## Co$_{3}$Ni$_{7}$ [Amm2], -1% uniaxial strain parallel to [100]
EAM (force field) results
energy relative to the unstrained cell: 0.800 meV/atom
uniaxial stress, positive in tension: -2.126 GPa

## YRu3Si2 [P6/mmm], -1% biaxial strain in the (10-10) plane
r²SCAN results
energy relative to the unstrained cell: 3.465 meV/atom
mean in-plane stress, positive in tension: -3.393 GPa